With DFT (r2SCAN), we obtain for an isolated Fe solute atom in Ti$_{5}$Si$_{4}$ (Pnma) a solution energy of Fe on the Ti site of 0.09 eV, a ΔH$_{sol}$(Fe on Ti site) at saturation of 0.45 eV and a volume change per Fe atom substituting for Ti of -6.6 Å³.